Simulation summary

We ran r2SCAN+rVV10 on rev-vdW-DF2 geometries on an ordered monolayer of the carboxylic acid C11H5F17O2 (R-COOH → RCOO* + ½ H2, R = 1H,1H,2H,2H-perfluorodecyl) on clean Mo(110) single-crystal surface (remark: not checked against measurements; a small difference, which magnifies errors; at one density or more, a carboxylate has bent over, and binds through its carbon too) and found that its differential reaction energy per molecule from 2.38 to 2.86 molecules/nm² (negative = favorable) is -2.9 eV and its differential reaction energy per molecule from 2.86 to 3.58 molecules/nm² (negative = favorable) is -3.5 eV.

We ran ωB97M(2)//PBE0-D3(BJ) on the gas-phase reaction Sr(Me-amd)2 + H2O → Sr(OH)(Me-amd) + HMe-amd (Me-amd: N,N'-dimethylacetamidinato) (remark: not checked against measurements; the saddle lies below the separated products; the reactants first form a complex; the barrier from the reactants' complex may be much higher) and found that its H_TS − ΣH(separated reactants) at 298 K, one step is -67.9 kJ mol⁻¹.

We ran r2SCAN + Landauer transport on interstitial C at the (011) twin boundary of C54-TiSi₂ (solute loading 3.53 atoms nm⁻², a the shortest axis, c the longest) (remark: this method missed its lab check on pure metals' clean boundaries) and found that its solute-induced increase in specific grain boundary resistance is 1.23 fΩ m², its AR is 2.05 fΩ m², its mean electron reflection probability is 55.6 % and its specific Landauer conductance (per unit area) is 0.2715 ×10¹⁵ S/m².

When polar Pca2₁ ZrO₂ containing Mg on 3.12% of cation sites together with compensating O-site vacancies on 1.56% of O sites (fully relaxed at zero stress, one Zr₃₁MgO₆₃ special quasirandom structure, uniform switching path that exchanges the polar and spacer layers) is calculated with DFT (LDA) (remark: not checked against measurements), the ferroelectric switching barrier is 39.1 meV per formula unit, the energy of the polarization-reversed state with respect to the starting state, for a fixed dopant arrangement is 21.4 meV per formula unit and the switched charge density along c divided by two (P_s) is 52.1 μC/cm².

We ran PBE0-D3(BJ) on the gas-phase reaction P(NEtMe)3 → P(NEtMe)2 + NEtMe (remark: not checked against measurements) and found that its bond dissociation enthalpy at 298 K is 270.6 kJ mol⁻¹ and its reaction entropy ΔS_r (298 K, 1 bar) is 220 J/(mol K).

We ran r2SCAN+rVV10 on the reaction OH* + aniline → NHPh* + H2O (surface group's replacement) on monoclinic HfO₂(-111) with hydroxyl coverages of 2.3 OH/nm² (terminal) and 2.3 OH/nm² (bridging) (1.31 nm² surface cell) and found that its TS distance between the H and O atoms that become bonded is 1.05 Å, its TS distance between the Hf and N atoms that become bonded is 2.27 Å, its d(N–H) at the TS (bond cleaved) is 1.68 Å, its d(Hf–O) at the TS (bond cleaved) is 2.23 Å and its ν_i(TS), lower bound is 47 1/cm.

When an extra K atom in amorphous Ta2N (relaxed from the largest voids, mean over sites) is calculated with RPBE on r2SCAN geometries (remark: the same calculation in r2SCAN missed its lab check; a learned potential made the glass; single hops understate the barrier to diffusion), the minimum single-hop barrier is 2.65 eV and the saddle-point solution energy of the lowest-barrier hop vs. bulk K is 6.11 eV.

When an In atom (bonded to 5 O and 1 H; to 6 O without the defect; 2.19 Å from the defect) at interstitial H (charge -1; as H on metal; nearest metals In at 1.9 Å, In at 2.2 Å, Ga at 2.6 Å, Ga at 2.6 Å and Zn at 2.8 Å) in InGaZnO₄ in the amorphous state is calculated with HSE06 on r2SCAN geometries (remark: such values missed their lab check, which had only other elements; a learned potential made the glass; usually not the lowest form at this charge), the ¹¹⁵In quadrupolar coupling constant C_Q is -166 MHz.

We ran DFT-r2SCAN on an O atom (bonded to 1 In, 1 Ga and 2 Zn; 3.82 Å from the defect) at interstitial H (charge -1; as H on metal; nearest metals In at 1.8 Å, Zn at 1.9 Å, In at 2.7 Å, Zn at 2.8 Å and Zn at 3.6 Å) in amorphous In-Ga-Zn oxide (In:Ga:Zn = 5:1:3) (remark: such values missed their lab check; a learned potential made the glass; usually not the lowest form at this charge; the sign means little, as η is near 1) and found that its ¹⁷O quadrupole coupling constant (C_Q) is 2.40 MHz and its η (EFG) is 0.90.

When germanium incorporated on the indium sublattice in zincblende InP (charge +1, defect conc. 1E20 cm-3, w/o free-carrier scattering) is calculated with r2SCAN + T-matrix and Boltzmann transport (remark: this method missed its lab check on dopants that give free carriers; the defect's scattering is probably a little low), the suppression of the phonon thermal conductivity at 300 K is 43 % and the added lattice thermal resistivity Δ(1/κ_L) at 300 K is 12 m K/kW.

We ran HSE06 on r2SCAN geometries on the (111) intrinsic stacking fault in zinc selenide (ZnSe) [F-43m] (remark: the same calculation in r2SCAN missed its lab check) and found that its planar fault energy is 13.2 mJ/m².

When the reaction O-H* + SiHCl3 → O-SiCl3* + H2 (first ligand exchange) on (101) face of α-cristobalite (SiO₂) bearing 4.9 single silanols (≡Si–OH) per square nanometre (1.63 nm² supercell) is calculated with r2SCAN+rVV10, the product bond length r(Si–O) for the newly formed bond is 1.59 Å.

We ran DFT-PBEsol on Sn segregated at the Σ5 (310)[001] symmetric tilt grain boundary in fcc Rh (one impurity atom per 0.91 nm²) (remark: the same calculation in r2SCAN missed its lab check) and found that its energy change on moving the solute from a substitutional site in bulk Rh to the most stable segregation site is -0.64 eV.

When an In atom (bonded to 6 O; 3.51 Å from the defect) at an O vacancy holding one H (charge +1; as H on metal; the missing O was bonded to 1 In, 1 Ga and 2 Zn; nearest metals Zn at 1.8 Å, Zn at 2.1 Å, In at 2.5 Å, Ga at 2.9 Å and Zn at 3.4 Å) in amorphous In-Ga-Zn oxide (In:Ga:Zn = 4:2:3) is calculated with DFT-r2SCAN (remark: not checked against measurements; a learned potential made the glass; without the cell's charged background, about 0.2 eV higher per unit of positive charge; with the core hole its sign may differ), the initial-state In 1s core-level binding energy shift relative to the In average in the defect-free film is 0.66 eV and the change in the atom's initial-state In 1s binding energy on introducing the defect is -0.03 eV.

We ran ωB97M-V//r2SCAN+rVV10 on AlMe2Cl adsorbed on amorphous Si2N2O with 1.7 NH2, 3.4 OH and 3.4 NH per nm² (adsorbed as the whole molecule, 0.85 per square nanometre) (remark: not checked against measurements; one small patch, and a learned potential made the glass; the surface is metastable, as it has a lower form) and found that its adsorption energy with respect to 1/2 (AlMe2Cl)2(g) is -0.92 eV.

We ran HSE06 on r2SCAN geometries on a Zn atom (bonded to 5 O; 3.02 Å from the defect) at an O vacancy holding one H (charge +1; as H on metal; the missing O was bonded to 1 In, 2 Ga and 1 Zn; nearest metals Ga at 2.0 Å, Ga at 2.2 Å, Zn at 2.2 Å, In at 2.6 Å and Ga at 2.9 Å) in amorphous In-Ga-Zn-O (In:Ga:Zn = 2:3:1) (remark: such values missed their lab check; a learned potential made the glass; includes a lasting rearrangement of the glass) and found that its ⁶⁷Zn quadrupole coupling constant (C_Q) is 21.0 MHz.

When Te-doped Si (Fd-3m, 3.9×10²⁰ cm⁻³, 0.781 at.% substitutional Te) (neutral dopants in a periodic supercell, undoped r2SCAN lattice parameters, without SOC) is calculated with HSE06 on r2SCAN geometries (remark: not checked against measurements), the electron–dopant scattering potential (rms matrix element × cell volume) for states 0.58 Å⁻¹ apart and 0.04 eV from the band edge is 48 eV Å³.

When the Ni–Sr pair (neutral atoms, isolated) (ΔE = E_pair − ΣE_atom, lowest electronic state identified) is calculated with scalar-relativistic CCSD(T) (remark: not checked against measurements), the V(r = 1.4 Å) is 13.95 eV, the V(r = 1.5 Å) is 7.892 eV, the V(r = 1.6 Å) is 4.189 eV, the V(r = 1.8 Å) is 0.645 eV and the V(r = 2 Å) is -0.534 eV.

When rhodium incorporated on the aluminum sublattice in α-Al₂O₃ [R-3c] (lowest-energy configuration for each charge state) is calculated with DFT-r2SCAN (remark: the supercell may bias an open shell's anisotropy; not checked against measurements), the algebraically smallest eigenvalue of P_ij, the elastic dipole tensor, in the +1 charge state with E_F at the valence-band edge (positive if the crystal expands) is 6.5 eV, the median eigenvalue of P_ij for q = +1 and E_F = E_v (positive = lattice expansion) is 6.5 eV and the highest elastic dipole principal value for the defect with charge +1, Fermi level at the top of the valence band (expansion positive) is 13.8 eV.

When zirconium rhodium phosphide (ZrRhP) [Pnma] (r2SCAN-optimized geometry with lattice parameters b < a < c) is calculated with LAK (remark: its Fermi surface is small, so slight doping could change this greatly), the Sharvin conductance per unit area through the (001) plane is 0.0455 ×10¹⁵ S/m², the Sharvin conductance per unit area through the (100) plane is 0.0425 ×10¹⁵ S/m², the Sharvin conductance per unit area through the (010) plane is 0.0438 ×10¹⁵ S/m², the Sharvin conductance per unit area through the (110) plane is 0.0435 ×10¹⁵ S/m², the Sharvin conductance per unit area through the (101) plane is 0.0437 ×10¹⁵ S/m² and the Sharvin conductance per unit area through the (011) plane is 0.0442 ×10¹⁵ S/m².

We ran r2SCAN-D4//ωB97X-D3(BJ) on the gas-phase dissociative ionization e⁻ + Si(SiMe3)F2 → Si(SiMe3)F⁺ + F + 2 e⁻ (remark: not checked against measurements) and found that its thermodynamic threshold energy at 0 K is 12.94 eV.

We ran HSE06//r2SCAN+rVV10 on F-exchanged OH,H-co-terminated Si(100)-(2×1) (one OH and one H per dimer, every OH on the same side of the row) with 2.5 OH per nm² converted to F (1.18 nm² surface cell) (remark: r2SCAN+rVV10 missed its lab check on level shifts) and found that its modification-induced vacuum level shift, measured against the potential deep inside the slab is 0.76 eV.

When the elementary step CHCHCCHO* + O* → CHCHCCO* + OH* on Ir(111) is calculated with RPBE//rev-vdW-DF2, the activation barrier from reactants adsorbed at infinite separation is 1.97 eV.

When ZrNiSi [Pnma] (r2SCAN structure, axes b < a < c) is calculated with r2SCAN with spin–orbit coupling, the Sharvin conductance per unit area through the (001) plane is 0.0806 ×10¹⁵ S/m², the Sharvin conductance per unit area through the (100) plane is 0.0619 ×10¹⁵ S/m², the Sharvin conductance per unit area through the (010) plane is 0.0910 ×10¹⁵ S/m², the Sharvin conductance per unit area through the (110) plane is 0.0868 ×10¹⁵ S/m², the Sharvin conductance per unit area through the (101) plane is 0.0753 ×10¹⁵ S/m² and the Sharvin conductance per unit area through the (011) plane is 0.0901 ×10¹⁵ S/m².